Task: estimate the r²SCAN (VASP) result for substitutional In on the Ge site at the (111) extrinsic stacking fault in germanium (Fd3̄m) (charge state 0, with its electron or hole retained, as under heavy doping).
Answer: relaxation volume at a bulk-like site far from the fault plane 10.8 Å^3

Task: estimate the DFT-PBEsol result for a substitutional Ti impurity at the Ta site in cubic tantalum carbide (remark: not checked against measurements).
Answer: V_rel -1.8 Å^3, slope of the defect formation energy versus biaxial strain in the (001) plane (tensile positive) 65 meV/% and strain derivative of the defect formation energy under uniaxial tension along [100] 28 meV/%

Task: estimate the DFT-r2SCAN result for a substitutional W impurity at the Al site in corundum (alumina) (most stable geometry for each charge state) (remark: not checked against measurements).
Answer: relaxation volume at charge +2, Fermi level at the top of the valence band 9.7 Å^3 and ΔV_rel (q = +2, EF = EC) 25.6 Å^3

Task: estimate the DFT-HSE06 result for interstitial Be in wurtzite GaN (P63mc) (in its lowest form at each charge) (remark: not checked against measurements).
Answer: relaxation volume at charge +2, Fermi level at the top of the valence band 7.1 Å^3, ΔV_rel (q = +2, EF = EC) 19.3 Å^3, change in formation energy per unit tensile biaxial strain in the (001) plane for charge state +2 with the Fermi level at the valence band maximum -122 meV/% and rate of change of formation energy with axial tensile strain, stress applied along [100] only, charge +2, electron chemical potential at the valence band maximum -42 meV/%